DFT results

| Formula | Space group | System | Functional | Remark | Energy of cleavage [J/m²] |
|---|---|---|---|---|---|
| In2TeSe | R3m | sheet, 3 layers | PET-OMAD-S+D3(BJ) (machine-learned potential) | - | 0.5 |
| TiPt2S2Se4 | Cm, No. 8 | atomically thin sheet, 1L nanosheet | r²SCAN+D3(BJ) | - | 0.4 |
| 2H-WTe2 | P63/mmc | sheet, 2 layers | rev-vdW-DF2 | - | 0.4 |
| 1T-tantalum(IV) selenide | - | atomically thin sheet, 1L nanosheet | optB88-vdW | - | 0.4 |
| HfPtS4 | P2/m, No. 10 | atomically thin sheet, 1L nanosheet | MACE-MPA-0+D3(BJ) (machine-learned potential) | doubtful: the cell's symmetry or starting geometry may have kept it from a lower structure | 0.5 |
| SnGeSeTe | Pmc21, No. 26 | atomically thin sheet, 3 ML | rev-vdW-DF2 | doubtful | 0.5 |
| zirconium(IV) telluride (ZrTe2) | P-3m1, No. 164 | atomically thin sheet, 2 ML | PBE+D3(BJ) | - | 0.6 |
| indium(II) selenide (InSe) | R3m, No. 160 | atomically thin sheet, 3 ML | PET-OMat-S+D3(BJ) (machine-learned potential) | - | 0.3 |
| BiSbTe3 | P2/m | sheet, 3 layers | PBE+D3(BJ) | doubtful | 0.4 |
| 1T-PtSe2 | P-3m1 | sheet, 1 layer | SevenNet-0 (machine-learned potential) | doubtful: it includes the strain energy of another functional's geometry | -0.1 |
| stage-2 LiC12 | - | atomically thin sheet, 2 ML | PBE+D3(BJ) | - | 0.4 |
| lanthanum oxide iodide (LaOI) | P4/nmm, No. 129 | atomically thin sheet, 2 ML | r²SCAN+D3(BJ) | - | 0.3 |
| Mo2S3Se | P21/m, No. 11 | atomically thin sheet, 2 ML | MACE-MPA-0+D3(BJ) (machine-learned potential) | - | 0.6 |
| ScSbTe3 | P2/m, No. 10 | atomically thin sheet, 3 ML | r²SCAN+D3(BJ)-ATM | - | 0.3 |
| Au2WS4 | P-42m, No. 111 | atomically thin sheet, 3 ML | MACE-MPA-0+D3(BJ) (machine-learned potential) | - | 0.5 |
| Zn2In2S5 | P63mc, No. 186 | atomically thin sheet, 1L nanosheet | PBE+D3(BJ) | - | 0.8 |
| MoSeTe | P-3m1 | sheet, 4 layers | vdW-DF-cx | - | 0.4 |
| InS | P63/mmc | sheet, 1 layer | PBE+D3(BJ) | - | 0.3 |
| Hf2ZrS3Se3 | Cm, No. 8 | atomically thin sheet, 3 ML | vdW-DF-C09 | - | 0.4 |
| InGaSSe | R3m, No. 160 | atomically thin sheet, 3 ML | SevenNet-0+D3(BJ) (machine-learned potential) | - | 0.3 |
| ZrPtSb2Br2 | Pm, No. 6 | atomically thin sheet, 1L nanosheet | rVV10 | doubtful: the cells may differ in a second way, such as a distortion that only some of them made, so their differences needn't come from the stated change | 0.2 |
| Ga2SeS | P63mc, No. 186 | atomically thin sheet, 2 ML | r²SCAN+D3(BJ) | - | 0.3 |
| MoReS3Se | Pm, No. 6 | atomically thin sheet, 1L nanosheet | r²SCAN+D3(BJ) | - | 0.5 |
| HfSn2S6 | C2/m, No. 12 | atomically thin sheet, 2 ML | PET-OMat-S+D3(BJ) (machine-learned potential) | - | 0.4 |